Calculated properties

When Ag₂NiCuAl₆ (space group Amm2, #38) is calculated with HSE06, the calculated energy gap is 0.00 eV. We ran N12 on Hg₂Cd₂S₂TeSe (space group Cm, #8) (ordered, space group R3m) and found that its calculated energy gap is 0.00 eV. We ran mBEEF on Ba₃IrO₆ (space group C2/m, #12) (biaxially strained by -1.2% in the (010) plane) and found that its calculated energy gap is 0.34 eV. When Ga2B3N5 (space group Cm) is calculated with evGW0@PBEsol, the calculated energy gap is 4.18 eV. When Cd₂Zn₂STe₃ (space group R3m, #160) (with the lattice vectors of Hg₂Zn₂STe₃) is calculated with HSE06, the calculated energy gap is 0.94 eV. We ran EV93 on Nb₅TiC₃N₃ (space group P3m1, #156) and found that its calculated energy gap is 0.00 eV. As measured, KO3I (P1) has an optical gap of 4.02 eV (single crystal, 298 K, optical absorption edge). When rhombohedral KO3I (space group R3m) is calculated with r2SCAN (remark: doubtful), the calculated energy gap is 2.88 eV. When Y₆In₃O₂ (space group I4/mmm, #139) (biaxially strained by +0.8% in the (001) plane) is calculated with HSE06, the calculated energy gap is 0.00 eV.